DFT (r2SCAN) run on CoY₂ (C2/m) finished: volume per atom = 25 Å^3/atom
DFT (r2SCAN) run on Na3Pt10Si5 (R32) finished: volume per atom = 17 Å^3/atom